Simulation summary

[r²SCAN+rVV10 on rescaled PBEsol geometries] Co (space group P63/mmc), step along [-12-10] (that of faces tilted towards (0001)) on the (10-11) surface, unreconstructed, terrace ending in a close pair of planes, one layer high, from the vicinal (30-34) surface with terraces 14.5 Å wide, second lowest-energy edge termination in PBEsol, whose least coordinated atom is Co with 7 neighbours (remark: this method missed its lab check; a single point with large forces left, so relaxing it would change the energy; depends on the convention for the terraces' area, here their perpendicular projection): energy to form one repeat length of step edge = 289 meV, step energy per unit length = 117.1 meV/Å
[r²SCAN with HSE06 band edges] zircon-type hafnium silicate, Fe-for-Si substitution (Fe_Si), dopant-favourable growth limit, (Δμ_Fe, Δμ_Si) = (-2.59, -7.1) eV with respect to the elements (remark: an unsure finite-size correction; not checked against measurements): formation energy at the VBM for charge state -3 = 16.76 eV, formation energy at the VBM for charge state -4 = 24.38 eV